DFT results

r²SCAN gives an O atom (neighbours Ga at 1.87 Å (which has 4 O), Zn at 2.00 Å (2 O), Zn at 2.09 Å (4 O), In at 2.23 Å (6 O); 2.92 Å from the defect) at an O vacancy (charge +1; the missing O was bonded to 1 Ga and 2 Zn; nearest metals Zn at 1.8 Å, Zn at 2.6 Å, Ga at 3.5 Å, Zn at 3.6 Å and Zn at 3.6 Å) in amorphous InGaZnO4 (a-InGaZnO4) (remark: a learned potential made the glass; it may ionize in a larger cell; this form is never the stable one in HSE06) a Ns↑ − Ns↓ in the atom's PAW sphere of 0.008 electrons and a p-projected spin density integrated over the atomic PAW sphere of 0.041 electrons.

HSE06-D3(BJ)//r2SCAN+rVV10 predicts that the reaction O-Ta(NMe2)4* + H → O-Ta(NMe2)3* + HNMe2 (ligand's removal by a hydrogen atom; following O-H* + Ta(NMe2)5 → O-Ta(NMe2)4* + HNMe2; the grafted Ta is bonded to one O of the surface) on α-cristobalite SiO2(101) with 4.9 Q3 silanols (single Si-OH) per nm² (1.63 nm² simulation cell) (remark: not checked against measurements; an electron probably moves on adsorption; the surface has already gained unpaired spins) has a reactant adsorption energy (negative if bound) of -0.65 eV.